Computed values

According to r2SCAN+rVV10, the reaction GeH3* + H* → GeH2* + H2(g) (elimination from an adsorbed fragment; the group's H leaves with the other site's H) at two bonded surface atoms (Ge-GeH3 and Ge-H) on Si(110) with H termination away from the reaction site (periodic surface cell, 1.25 nm²) has a H-H distance at the transition state (a bond that the reaction forms) of 0.81 Å, a Ge-H distance at the transition state (a bond that the reaction breaks, shorter of two) of 2.16 Å, a Ge-H distance at the transition state (a bond that the reaction breaks, longer of two) of 2.29 Å and a lower bound on the transition state's imaginary frequency of 163 cm-1.
At the r2SCAN+rVV10 level, the reaction N-AlMeCl* + H → N-AlCl(CH2)* + H2 (hydrogen abstraction by a radical; following N-H* + AlMe2Cl → N-AlMeCl* + CH4; the grafted Al is bonded to one N and one NH2 of the surface) on (10-10) face of AlN with all outermost Al singly NH2-terminated and all outermost N singly H-terminated (slab area 0.93 nm² per cell) shows a H-H distance at the transition state (a bond that the reaction forms) of 0.95 Å, a C-H distance at the transition state (a bond that the reaction breaks) of 1.34 Å and a lower bound on the transition state's imaginary frequency of 1054 cm-1.
At the r2SCAN+rVV10 level, the reaction H* + H* → H2(g) (recombinative desorption) at the two atoms of one dimer (Si-H and Si-H) on otherwise clean Si(001)-2×1 with one Ga atom in the nearest like top site not bonded to the site (periodic surface cell, 2.36 nm²) shows a H-H distance at the transition state (a bond that the reaction forms) of 0.97 Å, a Si-H distance at the transition state (a bond that the reaction breaks, shorter of two) of 1.68 Å, a Si-H distance at the transition state (a bond that the reaction breaks, longer of two) of 2.06 Å and a lower bound on the transition state's imaginary frequency of 874 cm-1.
At the r2SCAN+rVV10 level, the reaction Si-H* + Ge2H6 → Si-GeH2(GeH3)* + H2 on Si(100)-(2×1) with two H per dimer, one on each dimer atom (simulation cell cross-section 1.18 nm²) shows a H-H distance at the transition state (a bond that the reaction forms) of 0.89 Å, a Ge-Si distance at the transition state (a bond that the reaction forms) of 3.15 Å, a Si-H distance at the transition state (a bond that the reaction breaks) of 1.89 Å, a Ge-H distance at the transition state (a bond that the reaction breaks) of 1.88 Å and a lower bound on the transition state's imaginary frequency of 564 cm-1.
At the r2SCAN+rVV10 level, the reaction Ge-H* + Ge2H6 → Ge-GeH2(GeH3)* + H2 on Ge(100)-(2×1), with one H on each dimer atom (1.28 nm² cell) shows a H-H distance at the transition state (a bond that the reaction forms) of 0.84 Å, a Ge-Ge distance at the transition state (a bond that the reaction forms) of 3.78 Å, a Ge-H distance at the transition state (a bond that the reaction breaks, shorter of two) of 2.03 Å, a Ge-H distance at the transition state (a bond that the reaction breaks, longer of two) of 2.15 Å, a lower bound on the transition state's imaginary frequency of 389 cm-1 and a zero-point correction to the transition-state energy (relative to the separated reactants) of -0.02 eV.
At the r2SCAN+rVV10 level, the reaction H2O(g) + H* → OH* + H2(g) (exchange with a surface group; the molecule's H atom bonds to the surface group's H atom, and the rest of the molecule stays on the surface) at a surface Ga atom on otherwise clean GaN(11-20) (slab area 1.14 nm² per cell) shows a H-H distance at the transition state (a bond that the reaction forms) of 0.98 Å, a O-H distance at the transition state (a bond that the reaction breaks) of 1.33 Å, a Ga-H distance at the transition state (a bond that the reaction breaks) of 1.85 Å and a lower bound on the transition state's imaginary frequency of 905 cm-1.
At the r2SCAN+rVV10 level, the reaction O-H* + SiHCl3 → O-SiCl3* + H2 (first ligand exchange) on amorphous SiO2 surface with 4.1 OH groups per square nanometer (slab area 1.45 nm² per cell) (remark: one patch of a glass that a learned potential made) shows a H-H distance at the transition state (a bond that the reaction forms) of 1.47 Å, a Si-O distance at the transition state (a bond that the reaction forms) of 1.74 Å, a H-O distance at the transition state (a bond that the reaction forms) of 1.08 Å, a O-H distance at the transition state (a bond that the reaction breaks, shorter of two) of 1.00 Å, a O-H distance at the transition state (a bond that the reaction breaks, longer of two) of 1.37 Å and a Si-H distance at the transition state (a bond that the reaction breaks) of 1.53 Å.
According to r2SCAN+rVV10, the reaction H* + H* → H2(g) (recombinative desorption) at neighbouring atoms of two dimers in one row (Si-H and Si-H) on H-covered Si(001)-2×1, with one Sn atom just under the site (2.36 nm² cell) has a H-H distance at the transition state (a bond that the reaction forms) of 0.77 Å, a Si-H distance at the transition state (a bond that the reaction breaks, shorter of two) of 2.49 Å, a Si-H distance at the transition state (a bond that the reaction breaks, longer of two) of 2.53 Å and a lower bound on the transition state's imaginary frequency of 205 cm-1.
According to r2SCAN+rVV10, the reaction H2 → H* + H* (dissociative adsorption) on adsorbate-free Rh(111) (periodic surface cell, 0.99 nm²) (remark: r2SCAN+rVV10's magnetism here may be an artefact) has a H-H distance at the transition state (a bond that the reaction breaks) of 1.15 Å and a lower bound on the transition state's imaginary frequency of 611 cm-1.
According to r2SCAN+rVV10, the reaction H(g) + CH3* → CH2* + H2(g) (abstraction by a radical) at a surface C atom on otherwise H-covered 4H-SiC(000-1) (with an H-terminated C neighbour, 0.98 nm² supercell) has a H-H distance at the transition state (a bond that the reaction forms) of 0.98 Å, a C-H distance at the transition state (a bond that the reaction breaks) of 1.31 Å and a lower bound on the transition state's imaginary frequency of 1104 cm-1.
At the r2SCAN+rVV10 level, the reaction O-H* + HBpin → O-B(pin)* + H2 (HBpin = pinacolborane) on OH-terminated amorphous Al2O3 (7.2 OH nm⁻²) (simulation cell cross-section 1.11 nm²) (remark: one patch of a glass that a learned potential made; other bonds change too; the slab has a lower form) shows a H-H distance at the transition state (a bond that the reaction forms) of 1.00 Å, a B-O distance at the transition state (a bond that the reaction forms) of 1.45 Å, a O-H distance at the transition state (a bond that the reaction breaks) of 1.22 Å, a B-H distance at the transition state (a bond that the reaction breaks) of 1.42 Å, a lower bound on the transition state's imaginary frequency of 574 cm-1 and a zero-point correction to the transition-state energy (relative to the separated reactants) of -0.06 eV.
At the r2SCAN+rVV10 level, the reaction H2 → H* + H* (on the surface's metal atoms) on Cu(100), with half a layer of Cl in fourfold hollows (c(2×2)) (simulation cell cross-section 1.01 nm²) shows a H-H distance at the transition state (a bond that the reaction breaks) of 1.28 Å and a lower bound on the transition state's imaginary frequency of 882 cm-1.